DFT results

| crystal | symmetry | case | theory | result |
|---|---|---|---|---|
| orthorhombic TiSiO<sub>4</sub> (titanium orthosilicate) | Cmmm | - | PBE | calculated minimum direct energy gap 1.118 eV |
| trigonal niobium molybdenum nitride NbMo<sub>7</sub>N<sub>8</sub> | P3m1 | - | PBE | volume 10 Å³/atom |
| hexagonal bismuth vanadium carbide BiVC<sub>2</sub> | P6<sub>3</sub>mc | +1.2% isotropic strain within the (0001) plane | LDA | total energy per atom referenced to zero strain 4.597 meV per atom; mean in-plane stress σ<sub>∥</sub> (positive = tensile) 3.630 GPa |
| tetragonal RuTiSr₂O₆ | P4/mmm, No. 123 | on the lattice of Sr2HfRuO6 | PBE | electronic DOS in a window of about ±0.2 eV centered on the Fermi energy 0.266 states/eV per atom; spin polarization near E<sub>F</sub> -47.78 %; largest atomic spin magnetic moment 1.357 μ_B |